Calculated properties

Crystal	Method	Remark	Result
Sn9As50Te41 glass (at.%)	r2SCAN+rVV10	a learned potential made the glass	dens. 5.420 g/cc; Young's modulus 22.9 GPa; mean coordination number 2.71; mean nearest-neighbour bond distance 2.672 angstrom; formation energy relative to the pure elements 0.0660 eV/atom
Si0.75La0.25O1.25N0.42 glass	r2SCAN with HSE06's shift	a learned potential made the glass	real part of the refractive index at 633 nm 1.805
amorphous Ti46Hf25Zr24Al5 oxide	r²SCAN	a learned potential made the glass	zero-frequency dielectric constant 24.0
amorphous Si67B19Al14 oxide	r²SCAN	a learned potential made the glass	zero-frequency dielectric constant 3.91
Ag5Sb39Se56 glass (at.%)	r²SCAN	a learned potential made the glass	zero-frequency dielectric constant 24.6
(In2O3)0.176(SiO2)0.353(WO3)0.235(ZnO)0.235 glass	r2SCAN with HSE06's shift	a learned potential made the glass	calculated band gap energy by the Tauc method 4.12 eV; real part of the refractive index at 633 nm 1.848
Ge26Se52S22 glass (at.%)	r²SCAN	a learned potential made the glass	zero-frequency dielectric constant 6.99
Ta0.37Si0.35La0.28O1.59N0.3 glass	HSE06	a learned potential made the glass	calculated E_g (with band tails) 4.15 eV
(ZnO)0.77(GeO2)0.13(SiO2)0.1 glass	r²SCAN	a learned potential made the glass	zero-frequency dielectric constant 11.6
ZrO2–TeO2 glass (80 mol% ZrO2, 20 mol% TeO2)	r²SCAN	a learned potential made the glass	zero-frequency dielectric constant 24.4
(Bi2O3)0.287(Ta2O5)0.264(ZrO2)0.45 glass	r2SCAN with HSE06's shift	a learned potential made the glass	calculated band gap energy by the Tauc method 3.95 eV; real part of the refractive index at 633 nm 2.285
(ZnO)0.44(SiO2)0.3(WO3)0.2(SnO2)0.06 glass	r2SCAN with HSE06's shift	a learned potential made the glass	calculated band gap energy by the Tauc method 4.31 eV; real part of the refractive index at 633 nm 1.798
(SiO2)0.822(K2O)0.111(ZrO2)0.067 glass	r2SCAN with HSE06's shift	a learned potential made the glass	calculated band gap energy by the Tauc method 5.73 eV; real part of the refractive index at 633 nm 1.509
a-Al₃₅.₈Hf₃.₅O₆₀.₇	r2SCAN+rVV10	a learned potential made the glass	dens. 3.894 g/cc; Young's modulus 153 GPa; mean cation coordination number 4.73; mean nearest-neighbour bond distance 1.845 angstrom; formation energy relative to the pure elements -3.27 eV/atom
amorphous Si60Ca31Zn9 oxide	r2SCAN+rVV10	a learned potential made the glass	dens. 2.815 g/cc; Young's modulus 69.7 GPa; mean cation coordination number 4.63; mean nearest-neighbour bond distance 1.952 angstrom; formation energy relative to the pure elements -3.01 eV/atom
amorphous Ge50Si11Se39	r²SCAN	a learned potential made the glass	zero-frequency dielectric constant 16.0
Se80P10Te10 glass	r2SCAN with HSE06's shift	a learned potential made the glass	real part of the refractive index at 1550 nm 2.931
amorphous Ti60Zr40	r²SCAN	a learned potential made the glass	dens. 5.493 g/cc; mean coordination number 12.0; mean nearest-neighbour bond distance 3.016 angstrom; formation energy relative to the pure elements 0.140 eV/atom
Si6Se94 glass (at.%)	r2SCAN with HSE06's shift	a learned potential made the glass; this method failed a lab check: Tauc gap, between like materials	calculated band gap energy by the Tauc method 1.51 eV
amorphous Si54B46 oxide	r²SCAN	a learned potential made the glass	zero-frequency dielectric constant 3.60
(SiO2)0.571(Y2O3)0.2(Al2O3)0.157(B2O3)0.071 glass	r²SCAN	a learned potential made the glass	zero-frequency dielectric constant 8.18
(Ta2O5)0.347(TiO2)0.611(Bi2O3)0.042 glass	r²SCAN	a learned potential made the glass	zero-frequency dielectric constant 22.0
Si21Te27Se52 glass (at.%)	r2SCAN+rVV10	a learned potential made the glass	dens. 4.157 g/cc; Young's modulus 14.2 GPa; mean coordination number 2.45; mean nearest-neighbour bond distance 2.417 angstrom; formation energy relative to the pure elements -0.202 eV/atom
Ga15Ge35Si10S40 glass (at.%)	HSE06	a learned potential made the glass	calculated energy gap excluding band tails 1.82 eV